Task: estimate the LAK on r2SCAN geometries result for an O atom (bonded to 2 In and 2 Zn; 3.21 Å from the defect) at an O vacancy (charge 0; the missing O was bonded to 2 In and 2 Zn; nearest metals Zn at 1.6 Å, Zn at 1.8 Å, In at 1.9 Å, In at 2.8 Å and Zn at 2.9 Å) in indium zinc oxide (amorphous, 1 In per 3 Zn) (remark: such values missed their lab check; a learned potential made the glass).
Answer: oxygen-17 quadrupolar coupling C_Q -2.19 MHz

Task: estimate the LAK on r2SCAN geometries result for an O atom (bonded to 1 Ga and 3 Zn; 3.16 Å from the defect) at interstitial H (charge -1; as a hydroxyl; nearest metals Zn at 2.5 Å, Ga at 2.7 Å, Ga at 2.8 Å, Zn at 2.8 Å and In at 2.9 Å) in amorphous InGaZnO4 cooled from the melt at 3 K/ps (remark: such values missed their lab check; a learned potential made the glass; metals trap two of the electrons, and in HSE06 such forms are almost never as stable as charge +1).
Answer: oxygen-17 quadrupolar coupling C_Q 2.48 MHz

Q: What does r2SCAN with semicore states give for an O atom (bonded to 3 In and 1 Ga at 1.85 to 2.61 Å) in amorphous oxide with a metal composition of In:Ga:Zn = 2:1:1 (defect-free quenched configuration #2) (remark: such values missed their lab check; a learned potential made the glass)?
A: The oxygen-17 quadrupolar coupling C_Q is 4.50 MHz.

Q: What does r2SCAN with semicore states give for an O atom (bonded to 1 In and 3 Zn at 1.97 to 2.14 Å) in amorphous oxide with a metal composition of In:Ga:Zn = 4:1:1 (defect-free quenched configuration #1) (remark: such values missed their lab check; a learned potential made the glass)?
A: The oxygen-17 quadrupolar coupling C_Q is 1.88 MHz.

Task: estimate the r²SCAN result for an O atom (bonded to 3 In and 1 Zn; 3.95 Å from the defect) at an O vacancy (charge 0; the missing O was bonded to 4 In; nearest metals In at 2.2 Å, In at 2.2 Å, In at 2.4 Å, In at 2.4 Å and In at 3.1 Å) in amorphous oxide with a metal composition of In:Ga:Zn = 4:2:3 (remark: such values missed their lab check; a learned potential made the glass).
Answer: oxygen-17 quadrupolar coupling C_Q 3.10 MHz and asymmetry parameter η of the electric field gradient tensor 0.44

Task: estimate the HSE06 on r2SCAN geometries result for an O atom (bonded to 4 In; 3.77 Å from the defect) at interstitial H (charge -1; as a hydroxyl; nearest metals In at 2.4 Å, In at 2.5 Å, In at 2.5 Å, In at 2.6 Å and In at 3.1 Å) in amorphous In-Ga-Zn oxide (In:Ga:Zn = 10:1:1) (remark: such values missed their lab check; a learned potential made the glass; it may ionize in a larger cell; metals trap two of the electrons, and in HSE06 such forms are almost never as stable as charge +1; includes a lasting rearrangement of the glass).
Answer: oxygen-17 quadrupolar coupling C_Q 2.44 MHz

Q: What does LAK on r2SCAN geometries give for an O atom (bonded to 1 In, 1 Ga and 2 Zn; 3.03 Å from the defect) at interstitial H (charge -1; as H on metal; nearest metals Zn at 1.7 Å, In at 1.9 Å, Zn at 2.7 Å, Ga at 2.9 Å and Zn at 3.4 Å) in amorphous oxide with a metal composition of In:Ga:Zn = 1:1:2 (remark: such values missed their lab check; a learned potential made the glass; usually not the lowest form at this charge; includes a lasting rearrangement of the glass)?
A: The oxygen-17 quadrupolar coupling C_Q is -3.83 MHz.

Q: What does r²SCAN give for an O atom (bonded to 1 In and 2 Ga; 3.70 Å from the defect) at interstitial H (charge -1; as H on metal; nearest metals Ga at 1.6 Å, In at 1.9 Å, Ga at 2.7 Å, In at 2.9 Å and Ga at 3.0 Å) in indium gallium oxide (amorphous, 1 In per 1 Ga) (remark: such values missed their lab check; a learned potential made the glass; usually not the lowest form at this charge)?
A: The oxygen-17 quadrupolar coupling C_Q is 3.80 MHz and the asymmetry parameter η of the electric field gradient tensor is 0.63.

Q: What does HSE06 on r2SCAN geometries give for an O atom (bonded to 1 Ga and 3 Zn; 3.90 Å from the defect) at an O vacancy holding one H (charge +1; as H on metal; the missing O was bonded to 4 Zn; nearest metals Zn at 2.0 Å, Zn at 2.0 Å, Zn at 2.0 Å, Zn at 3.0 Å and Zn at 3.4 Å) in amorphous In-Ga-Zn oxide (In:Ga:Zn = 1:1:4) (remark: such values missed their lab check; a learned potential made the glass)?
A: The oxygen-17 quadrupolar coupling C_Q is -2.79 MHz.

Task: estimate the r²SCAN result for an O atom (bonded to 4 In; 2.51 Å from the defect) at interstitial H (charge +1; as a hydroxyl; nearest metals In at 2.6 Å, In at 2.7 Å, In at 2.8 Å, In at 2.9 Å and In at 3.0 Å) in amorphous In-Ga oxide (In:Ga = 3:1) (remark: such values missed their lab check; a learned potential made the glass; includes a lasting rearrangement of the glass).
Answer: oxygen-17 quadrupolar coupling C_Q 2.44 MHz and asymmetry parameter η of the electric field gradient tensor 0.65

Task: estimate the r²SCAN result for an O atom (bonded to 3 Ga; 3.11 Å from the defect) at an O vacancy (charge 0; the missing O was bonded to 3 Ga; nearest metals Ga at 1.5 Å, Ga at 1.6 Å, Ga at 2.2 Å, Ga at 3.5 Å and Ga at 3.9 Å) in indium gallium oxide (amorphous, 1 In per 5 Ga) (remark: such values missed their lab check; a learned potential made the glass).
Answer: oxygen-17 quadrupolar coupling C_Q -4.86 MHz and asymmetry parameter η of the electric field gradient tensor 0.80

Task: estimate the r²SCAN result for an O atom (bonded to 3 Ga; 2.63 Å from the defect) at an O vacancy holding two H (charge +2; as one H on metal and a hydroxyl; the missing O was bonded to 4 Ga; nearest metals Ga at 1.8 Å, Ga at 2.1 Å, Ga at 2.2 Å, Ga at 2.4 Å and Ga at 3.3 Å) in amorphous Ga2O3 (remark: such values missed their lab check; a learned potential made the glass).
Answer: oxygen-17 quadrupolar coupling C_Q 6.16 MHz and asymmetry parameter η of the electric field gradient tensor 0.36

Q: What does r2SCAN with semicore states give for an O atom (bonded to 2 In, 1 Ga and 1 Zn at 1.85 to 2.41 Å) in amorphous oxide with a metal composition of In:Ga:Zn = 1:3:2 (defect-free quenched configuration #5) (remark: such values missed their lab check; a learned potential made the glass)?
A: The oxygen-17 quadrupolar coupling C_Q is 2.63 MHz.

Q: What does LAK on r2SCAN geometries give for an O atom (bonded to 2 In and 1 Ga; 3.48 Å from the defect) at an O vacancy holding one H (charge -1; as H on metal; the missing O was bonded to 1 In and 2 Ga; nearest metals Ga at 1.6 Å, Ga at 2.2 Å, In at 2.5 Å, Ga at 2.7 Å and Ga at 3.5 Å) in amorphous oxide with a metal composition of In:Ga:Zn = 2:3:1 (remark: such values missed their lab check; a learned potential made the glass; it may ionize in a larger cell; metals trap two of the electrons, and in HSE06 such forms are almost never as stable as charge +1)?
A: The oxygen-17 quadrupolar coupling C_Q is 5.21 MHz.

Q: What does HSE06 on r2SCAN geometries give for an O atom (bonded to 2 In and 2 Zn; 3.38 Å from the defect) at an O vacancy (charge 0; the missing O was bonded to 2 In and 2 Zn; nearest metals Zn at 1.6 Å, In at 1.7 Å, In at 2.4 Å, Zn at 2.4 Å and Zn at 3.7 Å) in amorphous oxide with a metal composition of In:Ga:Zn = 2:1:3 (remark: such values missed their lab check; a learned potential made the glass)?
A: The oxygen-17 quadrupolar coupling C_Q is -1.13 MHz.

Task: estimate the LAK on r2SCAN geometries result for an O atom (bonded to 2 In and 2 Zn at 1.96 to 2.23 Å) in amorphous oxide with a metal composition of In:Ga:Zn = 2:2:1 (defect-free quenched configuration #5) (remark: such values missed their lab check; a learned potential made the glass).
Answer: oxygen-17 quadrupolar coupling C_Q -1.91 MHz

Task: estimate the LAK on r2SCAN geometries result for an O atom (bonded to 2 In and 1 Zn at 1.97 to 2.16 Å) in indium zinc oxide (amorphous, 1 In per 2 Zn) (defect-free quenched configuration #1) (remark: such values missed their lab check; a learned potential made the glass).
Answer: oxygen-17 quadrupolar coupling C_Q 2.33 MHz

Q: What does LAK on r2SCAN geometries give for an O atom (bonded to 2 Ga and 1 Zn; to 2 Ga and 2 Zn without the defect; 2.53 Å from the defect) at an O vacancy holding two H (charge 0; as two H on metals; the missing O was bonded to 1 In, 1 Ga and 2 Zn; nearest metals Ga at 1.8 Å, Zn at 1.8 Å, Zn at 2.5 Å, In at 2.9 Å and Zn at 3.5 Å) in amorphous oxide with a metal composition of In:Ga:Zn = 1:3:6 (remark: such values missed their lab check; a learned potential made the glass; includes a lasting rearrangement of the glass)?
A: The oxygen-17 quadrupolar coupling C_Q is 4.34 MHz.

Q: What does HSE06 on r2SCAN geometries give for an O atom (bonded to 3 In and 1 Zn; 3.28 Å from the defect) at an O vacancy (charge +2; the missing O was bonded to 3 In and 1 Zn; nearest metals In at 2.1 Å, Zn at 2.5 Å, In at 2.6 Å, In at 2.6 Å and In at 3.5 Å) in indium zinc oxide (amorphous, 1 In per 1 Zn) (remark: such values missed their lab check; a learned potential made the glass; includes a lasting rearrangement of the glass)?
A: The oxygen-17 quadrupolar coupling C_Q is 2.88 MHz.

Task: estimate the HSE06 on r2SCAN geometries result for an O atom (bonded to 2 Ga and 1 Zn at 1.81 to 1.94 Å) (the higher in coupling of 2 such) in gallium zinc oxide (amorphous, 5 Ga per 1 Zn) (defect-free quenched configuration #1) (remark: such values missed their lab check; a learned potential made the glass).
Answer: oxygen-17 quadrupolar coupling C_Q 5.61 MHz

Task: estimate the LAK on r2SCAN geometries result for an O atom (bonded to 2 Ga and 1 Zn; 2.92 Å from the defect) at an O vacancy (charge 0; the missing O was bonded to 3 Ga; nearest metals Ga at 1.6 Å, Ga at 1.8 Å, Ga at 2.4 Å, Zn at 2.7 Å and Ga at 3.5 Å) in amorphous oxide with a metal composition of In:Ga:Zn = 1:2:1 (remark: such values missed their lab check; a learned potential made the glass).
Answer: oxygen-17 quadrupolar coupling C_Q 4.36 MHz

Task: estimate the r²SCAN result for an O atom (bonded to 4 In at 2.13 to 2.29 Å) in amorphous In2O3 (defect-free, quenched sample 4) (remark: such values missed their lab check; a learned potential made the glass).
Answer: oxygen-17 quadrupolar coupling C_Q -2.17 MHz and asymmetry parameter η of the electric field gradient tensor 0.83

Task: estimate the HSE06 on r2SCAN geometries result for an O atom (bonded to 2 In and 2 Zn; 3.10 Å from the defect) at an O vacancy holding one H (charge +1; as H on metal; the missing O was bonded to 2 In and 2 Zn; nearest metals Zn at 1.9 Å, In at 2.1 Å, In at 2.9 Å, Zn at 3.1 Å and Ga at 3.1 Å) in amorphous In-Ga-Zn oxide (In:Ga:Zn = 3:1:2) (remark: such values missed their lab check; a learned potential made the glass; the sign means little, as η is near 1).
Answer: oxygen-17 quadrupolar coupling C_Q -0.79 MHz